- α-Ga₂O₃ (space group R-3c), silicon atom occupying a gallium lattice site (Si_Ga), in the q = +1 charge state: r2SCAN off-centre shift of silicon relative to the lattice site 0.12 Å
- monoclinic HfO2 (space group P21/c), Si on Hf's site, charge -2: r2SCAN off-centre shift of silicon relative to the lattice site 0.49 Å
- wurtzite GaN (space group P63mc), Si on Ga's site, charge +1: r2SCAN off-centre shift of silicon relative to the lattice site 0.00 Å